Computed values

Within transition-state theory on ωB97M-V//r²SCAN+rVV10, the reaction C2H3O2* + H2O → AcOH + OH* at a full inhibitor layer of acetic acid (bound by AcOH + OH* → C2H3O2* + H2O; 3.4 per nm²) on amorphous SiO$_2$ surface with an OH density of 4.1 nm⁻² (1.45 nm² cell, gas at 10 Pa) (remark: r2SCAN+rVV10 missed its lab check on layers' densities and losses; one patch of a glass that a learned potential made; the loss may only thin the layer; the saddle covers only part of the step; the slab has a lower form) is found to have a log10(net TOF / s⁻¹) at 150 °C, without competing reactions of -1.1, a log10(net TOF / s⁻¹) at 250 °C, without competing reactions of -0.9, a log10(net TOF / s⁻¹) at 350 °C, without competing reactions of -0.7 and a log10(net TOF / s⁻¹) at 450 °C, without competing reactions of -0.6.